Computed values

HISS + transition-state theory with a kT/h prefactor predicts that a near-interface dangling-bond defect on a Si atom bonded to three O atoms, in SiO2 on the polar (0001)/(000-1) surfaces of 4H-SiC (4.6 Å into the amorphous SiO2 from interface 1, the Si face, (0001), of 4H-SiC against SiO2, total charge 0, reaction: Si• + H2O → Si-OH + H) (remark: one path at one site in one model; a higher saddle may be missing; not checked against measurements) has a log10(k_forward [s⁻¹]), ZPE included, at 125 °C of 1.9, a log10(k_forward [s⁻¹]), ZPE included, at 400 °C of 6.6, a log10 of the ZPE-corrected reverse rate constant in s⁻¹ at 125 °C of -9.2 and a log10 of the ZPE-corrected reverse rate constant in s⁻¹ at 400 °C of 0.0. r2SCAN+rVV10 + transition-state theory with a kT/h prefactor predicts that a regular Si-Si bond near the interface of SiO2 on Si(001) (0.2 Å into the amorphous SiO2 from interface 2, total charge 0, reaction: Si-Si + H2 → Si-H + H-Si) (remark: one path at one site in one model; a route with other bond changes is lower; not checked against measurements) has a log10(k_forward [s⁻¹]), ZPE included, at 125 °C of -16.9, a log10(k_forward [s⁻¹]), ZPE included, at 400 °C of -4.5, a log10 of the ZPE-corrected reverse rate constant in s⁻¹ at 125 °C of -12.3 and a log10 of the ZPE-corrected reverse rate constant in s⁻¹ at 400 °C of -1.7. RPBE + transition-state theory with a kT/h prefactor gives host Hf-O bond close to the interface of an amorphous HfO2 film on amorphous InGa3Zn2O8 (3.0 Å into the amorphous HfO2 from interface 1, total charge 0, reaction: Hf-O + H2O → Hf-OH + H-O) (remark: one path at one site in one model; a route with other bond changes is lower; may include a change elsewhere in the stack; the reactants have a lower arrangement; not checked against measurements) a log10(k_forward [s⁻¹]), ZPE included, at 125 °C of -3.2 and a log10(k_forward [s⁻¹]), ZPE included, at 400 °C of 3.6. HISS + transition-state theory with a kT/h prefactor predicts that a near-interface Si dangling bond with three O back-bonds at SiO2/Si-strained Si0.75Ge0.25(001) (3.6 Å into the amorphous SiO2 from interface 2, total charge 0, reaction: Si-F + H2O → Si-OH + HF) (remark: one path at one site in one model; not checked against measurements) has a log10(k_forward [s⁻¹]), ZPE included, at 125 °C of -3.0 and a log10(k_forward [s⁻¹]), ZPE included, at 400 °C of 3.7. HSE06 + transition-state theory with a kT/h prefactor predicts that O-vacancy defect near the interface of an amorphous HfO2 film on amorphous Al2O3 (0.9 Å into the amorphous HfO2 from interface 1, total charge +1, reaction: H in the O vacancy → the vacancy + H on a nearby anion) (remark: one path at one site in one model; an end point may not be fully relaxed; not checked against measurements) has a log10(k_forward [s⁻¹]), ZPE included, at 125 °C of -19.3, a log10(k_forward [s⁻¹]), ZPE included, at 400 °C of -5.9, a log10 of the ZPE-corrected reverse rate constant in s⁻¹ at 125 °C of 7.6 and a log10 of the ZPE-corrected reverse rate constant in s⁻¹ at 400 °C of 10.0. HSE06 + transition-state theory with a kT/h prefactor gives host Al-O bond close to the interface of an amorphous Al2O3 film on amorphous In3GaZn2O8 (0.1 Å into the amorphous In3GaZn2O8 from interface 1, total charge 0, reaction: Al-O + H2 → Al-H + H-O) (remark: one path at one site in one model; not checked against measurements) a log10(k_forward [s⁻¹]), ZPE included, at 125 °C of -14.7, a log10(k_forward [s⁻¹]), ZPE included, at 400 °C of -3.2, a log10 of the ZPE-corrected reverse rate constant in s⁻¹ at 125 °C of 0.7 and a log10 of the ZPE-corrected reverse rate constant in s⁻¹ at 400 °C of 5.9. RPBE + transition-state theory with a kT/h prefactor gives an intact Si–O bond close to the interface between amorphous SiO2 and the amorphous InGaZnO4 beneath it (model 2) (2.1 Å into the amorphous SiO2 from interface 1, total charge 0, reaction: Si-O + HF → Si-F + H-O) (remark: one path at one site in one model; may include a change elsewhere in the stack; not checked against measurements) a log10(k_forward [s⁻¹]), ZPE included, at 125 °C of -8.9, a log10(k_forward [s⁻¹]), ZPE included, at 400 °C of 0.2, a log10 of the ZPE-corrected reverse rate constant in s⁻¹ at 125 °C of 4.4 and a log10 of the ZPE-corrected reverse rate constant in s⁻¹ at 400 °C of 8.1. r2SCAN + transition-state theory with a kT/h prefactor gives As_2O≡Ga• near Al2O3 on cation-terminated In0.5Ga0.5As(001) (0.5 Å into the In0.5Ga0.5As from interface 2, the lower cation-terminated (001) face of In0.5Ga0.5As against Al2O3, total charge 0, reaction: Ga-H + H2O → Ga-OH + H2) (remark: one path at one site in one model; an end point may not be fully relaxed; more than one step, with one saddle converged; not checked against measurements) a log10(k_forward [s⁻¹]), ZPE included, at 125 °C of 3.5 and a log10(k_forward [s⁻¹]), ZPE included, at 400 °C of 7.6. r2SCAN+rVV10 + transition-state theory with a kT/h prefactor predicts that Si_2O≡Si dangling bond near the interface in Si(001)/SiO2/HfO2 (0.6 Å into the Si from interface 1, the upper (001) face of Si against SiO2, total charge 0, reaction: Si• + HCl → Si-Cl + H) (remark: one path at one site in one model; the released atom ends up bonded, not free; not checked against measurements) has a log10(k_forward [s⁻¹]), ZPE included, at 125 °C of 9.3 and a log10(k_forward [s⁻¹]), ZPE included, at 400 °C of 11.0. HISS + transition-state theory with a kT/h prefactor predicts that an O vacancy near the interface of amorphous Al2O3 on bixbyite In2O3(001) (7.3 Å into the bixbyite In2O3 from interface 1, total charge +2, reaction: H in the O vacancy + H on a nearby anion → the vacancy + H2) (remark: one path at one site in one model; may include a change elsewhere in the stack; not checked against measurements) has a log10(k_forward [s⁻¹]), ZPE included, at 125 °C of 3.5 and a log10(k_forward [s⁻¹]), ZPE included, at 400 °C of 7.6. HSE06 + transition-state theory with a kT/h prefactor predicts that a N3≡Si• dangling bond near the Si3N4/GaN polar-face interfaces (5.1 Å into the amorphous Si3N4 from interface 2, the N face, (000-1), of GaN against Si3N4, total charge 0, reaction: among the atoms of Si-H + NH3, a step that breaks Si-H, Si-H and N-H and forms Si-H, Si-H and H-N) (remark: one path at one site in one model; a more direct path may be much lower; not checked against measurements) has a log10(k_forward [s⁻¹]), ZPE included, at 125 °C of -9.6, a log10(k_forward [s⁻¹]), ZPE included, at 400 °C of -0.2, a log10 of the ZPE-corrected reverse rate constant in s⁻¹ at 125 °C of -9.6 and a log10 of the ZPE-corrected reverse rate constant in s⁻¹ at 400 °C of -0.2. HSE06 + transition-state theory with a kT/h prefactor predicts that a Si3≡Si• dangling bond near the Si2N2O/Si(001) interface (1.0 Å into the Si from interface 2, total charge 0, reaction: Si• + H2 → Si-H + H) (remark: one path at one site in one model; the released atom ends up bonded, not free; an end point may not be fully relaxed; this method missed its lab check) has a log10(k_forward [s⁻¹]), ZPE included, at 125 °C of 4.4 and a log10(k_forward [s⁻¹]), ZPE included, at 400 °C of 8.1. r2SCAN + transition-state theory with a kT/h prefactor gives O-vacancy defect near the interface of an amorphous Al2O3 film on amorphous InGaZn4O7 (6.7 Å into the amorphous InGaZn4O7 from interface 2, total charge 0, reaction: the O vacancy + H2 → 2 H on its cations) (remark: one path at one site in one model; not checked against measurements) a log10(k_forward [s⁻¹]), ZPE included, at 125 °C of 5.1 and a log10(k_forward [s⁻¹]), ZPE included, at 400 °C of 8.5. HISS + transition-state theory with a kT/h prefactor predicts that an O vacancy near the interface of orthorhombic HfO2(100) on amorphous SiO2 (0.3 Å into the orthorhombic HfO2 from interface 1, total charge +1, reaction: H in the O vacancy → the vacancy + H on a nearby anion) (remark: one path at one site in one model; not checked against measurements) has a log10(k_forward [s⁻¹]), ZPE included, at 125 °C of -3.9, a log10(k_forward [s⁻¹]), ZPE included, at 400 °C of 3.2, a log10 of the ZPE-corrected reverse rate constant in s⁻¹ at 125 °C of 4.1 and a log10 of the ZPE-corrected reverse rate constant in s⁻¹ at 400 °C of 7.9. HISS + transition-state theory with a kT/h prefactor predicts that a Si dangling bond (backed by three Si, a centre of the Pb family) near the interface of Si4O5N2/Si(001) (0.9 Å into the Si from interface 1, total charge +1, reaction: Si-H + H on an anion → bare Si + H2) (remark: one path at one site in one model; the H2 is bound to the site; the same calculation in HSE06 missed its lab check) has a log10(k_forward [s⁻¹]), ZPE included, at 125 °C of -0.2, a log10(k_forward [s⁻¹]), ZPE included, at 400 °C of 5.4, a log10 of the ZPE-corrected reverse rate constant in s⁻¹ at 125 °C of 9.5 and a log10 of the ZPE-corrected reverse rate constant in s⁻¹ at 400 °C of 11.1. r2SCAN + transition-state theory with a kT/h prefactor gives a Si dangling bond (backed by two Ge and one Si) near the interface of HfO2/SiO2 on Si0.75Ge0.25(001) strained to Si (0.6 Å into the Si0.75Ge0.25 from interface 4, the lower (001) face of Si0.75Ge0.25 against SiO2, total charge 0, reaction: Si-H + HF → Si-F + H2) (remark: one path at one site in one model; not checked against measurements) a log10(k_forward [s⁻¹]), ZPE included, at 125 °C of -6.4 and a log10(k_forward [s⁻¹]), ZPE included, at 400 °C of 1.7. HSE06 + transition-state theory with a kT/h prefactor gives a C dangling bond (backed by three Si) near the interface of Al2O3 on 4H-SiC(0001) (1.0 Å into the 4H-SiC from interface 2, the C face, (000-1), of 4H-SiC against Al2O3, total charge 0, reaction: C-H → bare C + H in a nearby bond) (remark: one path at one site in one model; the bonds that change differ from those named; this method missed its lab check) a log10(k_forward [s⁻¹]), ZPE included, at 125 °C of -24.0 and a log10(k_forward [s⁻¹]), ZPE included, at 400 °C of -8.7. r2SCAN + transition-state theory with a kT/h prefactor gives a Ga dangling bond with two As and one O back-bond near the Al2O3/Ga-terminated GaAs(001) interface (0.5 Å into the GaAs from interface 2, the lower cation-terminated (001) face of GaAs against Al2O3, total charge 0, reaction: Ga• + H2 → Ga-H + H) (remark: one path at one site in one model; the released atom ends up bonded, not free; not checked against measurements) a log10(k_forward [s⁻¹]), ZPE included, at 125 °C of 7.0, a log10(k_forward [s⁻¹]), ZPE included, at 400 °C of 9.7, a log10 of the ZPE-corrected reverse rate constant in s⁻¹ at 125 °C of 7.8 and a log10 of the ZPE-corrected reverse rate constant in s⁻¹ at 400 °C of 10.1. RPBE + transition-state theory with a kT/h prefactor gives host Hf-O bond close to the interface of an amorphous HfO2 film on amorphous In2O3 (1.5 Å into the amorphous HfO2 from interface 2, total charge 0, reaction: among the atoms of Hf-O + H2, a step that breaks In-O, In-O, In-O, In-O, In-O, O-Hf and H-H and forms In-O, In-O, In-O, In-O, In-O, In-O, In-O, O-H and O-H) (remark: one path at one site in one model; a more direct path may be much lower; an end point may not be fully relaxed; may include a change elsewhere in the stack; more than one step, with one saddle converged; not checked against measurements) a log10(k_forward [s⁻¹]), ZPE included, at 125 °C of 3.5 and a log10(k_forward [s⁻¹]), ZPE included, at 400 °C of 7.6. RPBE + transition-state theory with a kT/h prefactor gives an O vacancy near the interface of amorphous Al2O3 on amorphous InGa3Zn2O8 (1.1 Å into the amorphous InGa3Zn2O8 from interface 1, total charge 0, reaction: the O vacancy + H2 → 2 H on its cations) (remark: one path at one site in one model; not checked against measurements) a log10(k_forward [s⁻¹]), ZPE included, at 125 °C of 7.3, a log10(k_forward [s⁻¹]), ZPE included, at 400 °C of 9.8, a log10 of the ZPE-corrected reverse rate constant in s⁻¹ at 125 °C of 2.0 and a log10 of the ZPE-corrected reverse rate constant in s⁻¹ at 400 °C of 6.7. HSE06 + transition-state theory with a kT/h prefactor predicts that oxygen vacancy near the GeO2/Ge(001) interface (0.6 Å into the amorphous GeO2 from interface 1, total charge 0, reaction: Ge-Ge + H2O → Ge-OH + H-Ge) (remark: one path at one site in one model; an end point may not be fully relaxed; may include a change elsewhere in the stack; not checked against measurements) has a log10(k_forward [s⁻¹]), ZPE included, at 125 °C of 7.8, a log10(k_forward [s⁻¹]), ZPE included, at 400 °C of 10.1, a log10 of the ZPE-corrected reverse rate constant in s⁻¹ at 125 °C of -0.6 and a log10 of the ZPE-corrected reverse rate constant in s⁻¹ at 400 °C of 5.2.